DFT results

Sr3LaAl8 (R3m) by r²SCAN → energy of formation -0.35 eV per atom